{"compound": "orthorhombic Dy2TeSe2", "space_group": "Immm, #71", "method": "Boltzmann equation in r2SCAN", "proportion of κL due to wave-like phonon tunnelling at 300 K (Boltzmann equation, r2SCAN) [%]": 1.89, "r2SCAN Boltzmann-transport lattice thermal conductivity anisotropy (highest/lowest direction) at 300 K": 1.80, "lowest principal lattice thermal conductivity at 300 K from the phonon Boltzmann equation with r2SCAN force constants [W/(m K)]": 2.42, "mean relative phonon linewidth at 300 K (r2SCAN) [%]": 2.2, "lattice thermal conductivity (κxx + κyy + κzz)/3 at 300 K (r2SCAN, BTE) [W/(m K)]": 3.65}
{"compound": "rhombohedral Bi2Te2S", "space_group": "R-3m, #166", "method": "Boltzmann equation in r2SCAN+rVV10", "remark": "relaxed again to a volume 8% larger than its try's", "proportion of κL due to wave-like phonon tunnelling at 300 K (Boltzmann equation, r2SCAN) [%]": 5.00, "r2SCAN Boltzmann-transport lattice thermal conductivity anisotropy (highest/lowest direction) at 300 K": 3.47, "lowest principal lattice thermal conductivity at 300 K from the phonon Boltzmann equation with r2SCAN force constants [W/(m K)]": 0.79, "r2SCAN BTE mode-averaged phonon linewidth normalized by frequency at 300 K [%]": 2.90, "lattice thermal conductivity (κxx + κyy + κzz)/3 at 300 K (r2SCAN, BTE) [W/(m K)]": 2.08}